Crystal & Symmetry & Functional & Remark & Result \\
\hline
ilmenite TiSnO$_{3}$ & - & r2SCAN + SOC & - & valence-band spin splitting 0.00 meV; valence-band spin-splitting coefficient α 0.00 eV Å; spin-splitting energy ΔE (CB) 0.00 meV; CB spin-splitting coefficient α 0.00 eV Å \\
LiBaScS$_{3}$ & Cmcm, no. 63 & r²SCAN & - & formation energy from the elements -2.15 eV atom⁻¹ \\
C$_{6}$H$_{10}$CuN$_{2}$O$_{6}$S & P-1, no. 2 & r2SCAN+rVV10 & - & formation energy from the elements -0.56 eV atom⁻¹ \\
PdPt2Zn & Cmmm & r²SCAN & metallic, and in good metals electrons carry most of the heat & ratio of bulk to shear moduli (K/G) 3.04; longitudinal acoustic velocity 4.42 km s⁻¹; transverse sound velocity 2.11 km s⁻¹; v$_{m}$ 2.37 km s⁻¹; Θ$_{D}$ 289 K; minimal lattice thermal conductivity (k$_{min}$) 0.80 W m-1 K-1 \\
MnCoNiSi & F-43m, no. 216 & r²SCAN & - & closest Co–Si contact distance 2.46 angstrom; closest Mn–Co contact distance 2.46 angstrom; closest Ni–Si contact distance 2.46 angstrom \\
Ti$_{2}$CoCu & P4/mmm, no. 123 & r²SCAN & - & interband part of Im ε(ω) at a photon energy of 3 eV 18; interband part of Im ε(ω) at a photon energy of 5 eV 8.8 \\
CsCrP$_{2}$O$_{7}$ & P2$_{1}$/c, no. 14 & r2SCAN+U & - & calculated band gap E$_{g}$ 3.36 eV \\
K$_{6}$InTe$_{4}$Cl & P6$_{3}$mc, no. 186 & r2SCAN+rVV10 & - & closest In–Te contact distance 2.78 angstrom; closest K–Cl contact distance 3.10 angstrom; closest K–Te contact distance 3.45 angstrom \\
WO$_{2}$F & Pc, no. 7 & r2SCAN+U & - & n(W 5d) per atom summed over filled states 3.2; occupied W 5d band center relative to the valence band maximum -5.46 eV; n(O 2p) per atom summed over filled states 4.8; occupied O 2p band center relative to the valence band maximum -5.06 eV; n(F 2p) per atom summed over filled states 5.6; occupied F 2p band center relative to the valence band maximum -6.39 eV \\
C$_{6}$H$_{4}$CuNO$_{2}$ & Fdd2, no. 43 & r2SCAN + SOC & - & r2SCAN band gap with spin-orbit coupling 1.10 eV \\
AgCuPO4 & I-4 & r2SCAN+U & - & formation energy from the elements -1.56 eV atom⁻¹ \\
Ca$_{4}$Rh & I4$_{1}$/amd, no. 141 & r²SCAN & metallic, and in good metals electrons carry most of the heat & ratio of bulk to shear moduli (K/G) 1.68; longitudinal acoustic velocity 4.32 km s⁻¹; transverse sound velocity 2.49 km s⁻¹; v$_{m}$ 2.76 km s⁻¹; Θ$_{D}$ 254 K; minimal lattice thermal conductivity (k$_{min}$) 0.49 W m-1 K-1 \\
CuRuF$_{6}$ & P-1, no. 2 & r²SCAN & - & ratio of bulk to shear moduli (K/G) 1.35; longitudinal acoustic velocity 3.76 km s⁻¹; transverse sound velocity 2.30 km s⁻¹; v$_{m}$ 2.53 km s⁻¹; Θ$_{D}$ 326 K; minimal lattice thermal conductivity (k$_{min}$) 0.87 W m-1 K-1 \\
TlPdF$_{6}$ & P-1, no. 2 & r²SCAN & - & conduction-band effective mass at 8° from the normal to the (001) plane 1.4 m₀; electron effective mass along a direction 6° from [100] 2.4 m₀; conduction-band effective mass 20° off the ac-plane normal 3.0 m₀ \\
Y$_{2}$Cu$_{3}$ & Cmcm, no. 63 & r²SCAN & - & real part ε$_{1}$ of the complex permittivity for 633 nm light -12; ε$_{2}$ at 633 nm 9.1 \\
Cr$_{2}$Mn$_{2}$Fe$_{2}$GeSi & P-4m2, no. 115 & r2SCAN + SOC & - & spin part of the magnetisation 0.60 T \\
Ge2I3Br & C2/m & r2SCAN+rVV10 & - & Bader volume averaged over Ge sites 18.9 Å³; Bader volume averaged over I sites 43.5 Å³; Bader volume averaged over Br sites 37.4 Å³ \\
Sr$_{2}$Pd$_{4}$Si$_{3}$ & Cmce, no. 64 & r²SCAN & - & (ρλ)_max (worst transport axis) 21.5 ×10⁻¹⁶ Ω m² \\
Na$_{2}$ZrMo$_{3}$O$_{12}$ & C2/c, no. 15 & HSE06 & - & calculated smallest direct gap 4.25 eV; calculated E$_{g}$ (with SOC) 4.18 eV \\
Sr$_{5}$Al$_{6}$ & P-6m2, no. 187 & r²SCAN & - & real part ε$_{1}$ of the complex permittivity for 633 nm light -0.85; ε$_{2}$ at 633 nm 17 \\
C$_{2}$H$_{5}$KN$_{3}$O$_{3}$PS$_{2}$ & P-1, no. 2 & r2SCAN+rVV10 & - & linear pressure coefficient of E$_{g}$ -11.3 meV/GPa; calculated volumetric deformation potential of the energy gap 0.16 eV; calculated dE_g^dir/d ln V 0.61 eV; K 13.9 GPa \\
RhSiTe & P2$_{1}$/c, no. 14 & r²SCAN & - & ratio of bulk to shear moduli (K/G) 1.59; longitudinal acoustic velocity 5.58 km s⁻¹; transverse sound velocity 3.26 km s⁻¹; v$_{m}$ 3.62 km s⁻¹; Θ$_{D}$ 402 K; minimal lattice thermal conductivity (k$_{min}$) 0.94 W m-1 K-1 \\
BaPt$_{2}$Al & Pmmn, no. 59 & r²SCAN & - & interband part of Im ε(ω) at a photon energy of 3 eV 10; interband part of Im ε(ω) at a photon energy of 5 eV 4.1 \\
ScZr$_{2}$In$_{3}$ & Cmmm, no. 65 & r²SCAN & - & volume 22.1 Å3/atom \\